Calculated properties

When a-ZrO2-HfO2-TiO2-Ta2O5 (molar ratio 45.4:25.8:25.8:3.1) is calculated with r2SCAN+rVV10 (remark: a learned potential made the glass), the specific mass is 6.29 g cm⁻³.
We ran r2SCAN+rVV10 on a-Se47Te30Ge23 (remark: a learned potential made the glass) and found that its specific mass is 4.67 g cm⁻³.
We ran r2SCAN+rVV10 on a-TiO2-Y2O3 (molar ratio 78:22) (remark: a learned potential made the glass) and found that its specific mass is 4.52 g cm⁻³.
When amorphous Si79Al21 oxynitride with 35% N is calculated with a learned potential, the specific mass is 2.672 g cm⁻³, the number density (ρN) is 80.018 atoms/nm³ and the mean coordination number (CN) of cations is 4.029.
When a-ZrO2-Bi2O3-Nb2O5 (molar ratio 66.7:26.7:6.7) is calculated with r2SCAN+rVV10 (remark: a learned potential made the glass), the specific mass is 6.79 g cm⁻³.
We ran r2SCAN+rVV10 on a-ZrO2-TeO2 (molar ratio 50:50) (remark: a learned potential made the glass) and found that its specific mass is 5.34 g cm⁻³.
When a-Se58Te20Sb17Ge5 is calculated with r2SCAN+rVV10 (remark: a learned potential made the glass), the specific mass is 4.98 g cm⁻³.
We ran r2SCAN+rVV10 on a-SiO2-Na2O-Al2O3 (molar ratio 83:11.1:5.8) (remark: a learned potential made the glass; the cells have voids) and found that its specific mass is 2.27 g cm⁻³.
We ran r2SCAN+rVV10 on a-Nb2O5-BaO-SiO2 (molar ratio 36.1:36.7:27.2) (remark: a learned potential made the glass) and found that its specific mass is 4.42 g cm⁻³.
We ran DFT (r2SCAN) on amorphous Co45B35Fe20 alloy (remark: a learned potential made the glass) and found that its specific mass is 7.60 g cm⁻³.
When a-Te45Sb37Ge18 is calculated with r2SCAN+rVV10 (remark: a learned potential made the glass), the gravimetric density is 5.806 g cm⁻³, the E-modulus is 24.861 GPa, the average atomic coordination is 2.870, the avg. bond length is 2.830 Å and the E_form is 0.055 eV per atom.
We ran r2SCAN+rVV10 on a-Hf0.91Zr0.09O1.11N0.6 (remark: a learned potential made the glass) and found that its gravimetric density is 9.595 g cm⁻³, its E-modulus is 166.239 GPa, its cation coordination number (mean) is 6.095, its avg. bond length is 2.132 Å and its E_form is -2.981 eV per atom.
When a-TiO2-La2O3 (molar ratio 68.4:31.6) is calculated with r2SCAN+rVV10 (remark: a learned potential made the glass), the gravimetric density is 5.236 g cm⁻³, the E-modulus is 88.352 GPa, the cation coordination number (mean) is 6.391, the avg. bond length is 2.256 Å and the E_form is -3.589 eV per atom.
When a-As46Se36Sb18 is calculated with r2SCAN+rVV10 (remark: a learned potential made the glass), the gravimetric density is 4.941 g cm⁻³, the E-modulus is 21.423 GPa, the average atomic coordination is 2.690, the avg. bond length is 2.546 Å and the E_form is -0.008 eV per atom.
When amorphous Fe53Ni25B11Si11 alloy is calculated with DFT (r2SCAN) (remark: a learned potential made the glass), the gravimetric density is 7.364 g cm⁻³, the average atomic coordination is 12.13, the avg. bond length is 2.489 Å and the E_form is -0.065 eV per atom.
When a-Al0.65Ca0.19B0.16O1.3N0.07 is calculated with r2SCAN+rVV10 (remark: a learned potential made the glass), the specific mass is 2.88 g cm⁻³.
When amorphous Co68B26Ta6 alloy is calculated with DFT (r2SCAN) (remark: a learned potential made the glass), the specific mass is 9.17 g cm⁻³.
We ran r2SCAN+rVV10 on a-SiO2-La2O3-ZrO2 (molar ratio 46.2:18.3:35.5) (remark: a learned potential made the glass) and found that its gravimetric density is 4.629 g cm⁻³, its E-modulus is 84.723 GPa, its cation coordination number (mean) is 5.613, its avg. bond length is 2.147 Å and its E_form is -3.435 eV per atom.
When a-S45.2Ge27Si14Ga7Se6.8 is calculated with a learned potential, the specific mass is 3.085 g cm⁻³, the number density (ρN) is 38.493 atoms/nm³ and the average coordination number Z is 2.991.
We ran a learned potential on a-Si0.86La0.14O1.43N0.33 and found that its specific mass is 3.063 g cm⁻³, its number density (ρN) is 71.659 atoms/nm³ and its mean coordination number (CN) of cations is 4.386.
When amorphous Zr57Co28Ta15 is calculated with DFT (r2SCAN) (remark: a learned potential made the glass), the gravimetric density is 8.496 g cm⁻³, the average atomic coordination is 12.417, the avg. bond length is 2.987 Å and the E_form is -0.007 eV per atom.
We ran r2SCAN+rVV10 on amorphous Ge21Sb17Te62 (remark: a learned potential made the glass) and found that its gravimetric density is 5.668 g cm⁻³, its E-modulus is 23.210 GPa, its average atomic coordination is 2.727, its avg. bond length is 2.795 Å and its E_form is 0.032 eV per atom.
When amorphous Zr61Y39 is calculated with DFT (r2SCAN) (remark: a learned potential made the glass; some cells are partly ordered), the specific mass is 5.57 g cm⁻³.
We ran DFT (r2SCAN) on amorphous Ni20W80 alloy (remark: a learned potential made the glass) and found that its gravimetric density is 17.366 g cm⁻³, its average atomic coordination is 12.703, its avg. bond length is 2.806 Å and its E_form is 0.327 eV per atom.